When Mn2F5 [C2/c] is calculated with r²SCAN+U+rVV10, the mass density is 3.81 g cm⁻³ and the formation energy with respect to competing phases is 31 meV atom⁻¹. When Mn2F5 (phase not stated) is measured, the density is 3.93 g/cm³ (powder, X-ray density from the cell, X-ray diffraction).

We ran r²SCAN+rVV10 on TiSb2O7 [P21/c] (no spin) and found that its mass density is 6.04 g cm⁻³ and its cohesive energy of the solid is 5.10 eV atom⁻¹.

We ran r²SCAN+rVV10 on Cu(OH)Br [Pbca] and found that its mass density is 4.77 g cm⁻³, its formation energy with respect to competing phases is 13 meV atom⁻¹ and its cohesive energy of the solid is 3.45 eV atom⁻¹.

When TiTa2AgZnSn2Ge [P4] is calculated with DFT-r2SCAN, the mass density is 9.95 g cm⁻³, the formation energy with respect to competing phases is 105 meV atom⁻¹, the cohesive energy of the solid is 4.58 eV atom⁻¹ and the DOS(E_F) is 0.36 per eV per atom.